w-aluminum nitride, Y dopant on an Al site | HSE06 hybrid DFT (remark: this charge state isn't settled) | nearest-neighbour Y–N distance, charge state 0 2.15 Å | off-centre displacement of the Y atom at charge 0 0.06 Å
β-silicon nitride (#176), Y dopant on a Si site | r2SCAN meta-GGA (remark: this charge state isn't settled) | nearest-neighbour Y–N distance, charge state +2 2.21 Å | off-centre displacement of the Y atom at charge +2 2.23 Å | nearest-neighbour Y–N distance, charge state +1 2.20 Å | off-centre displacement of the Y atom at charge +1 2.12 Å
Al₇BN₈ (#8), Y dopant on a B site, chemically ordered alloy | r2SCAN meta-GGA (remark: this charge state isn't settled) | nearest-neighbour Y–N distance, charge state -2 2.16 Å | off-centre displacement of the Y atom at charge -2 0.17 Å
Ta3N5 (Cmcm), Y on Ta's site, on the 4c site with 6 N neighbours at a mean 2.08 Å | r2SCAN meta-GGA (remark: this charge state isn't settled) | nearest-neighbour Y–N distance, charge state +4 2.23 Å | off-centre displacement of the Y atom at charge +4 2.39 Å | nearest-neighbour Y–N distance, charge state +3 2.19 Å | off-centre displacement of the Y atom at charge +3 0.17 Å | nearest-neighbour Y–N distance, charge state +2 2.27 Å | off-centre displacement of the Y atom at charge +2 0.27 Å
wurtzite GaN (P63mc), Y on Ga's site | HSE06 hybrid DFT | nearest-neighbour Y–N distance, charge state 0 2.15 Å | off-centre displacement of the Y atom at charge 0 0.04 Å
zinc-blende boron nitride, Y dopant on a B site | DD-RSH-CAM | nearest-neighbour Y–N distance, charge state +1 1.94 Å | off-centre displacement of the Y atom at charge +1 0.22 Å | nearest-neighbour Y–N distance, charge state 0 1.95 Å | off-centre displacement of the Y atom at charge 0 0.03 Å
ordered Ga₀.₁₂₅Al₀.₈₇₅N (#8), Y dopant on an Al site, chemically ordered alloy, 2a site, 4 N neighbors, mean bond length 1.90 Å | r2SCAN meta-GGA | nearest-neighbour Y–N distance, charge state +1 2.14 Å | off-centre displacement of the Y atom at charge +1 0.16 Å | nearest-neighbour Y–N distance, charge state 0 2.16 Å | off-centre displacement of the Y atom at charge 0 0.06 Å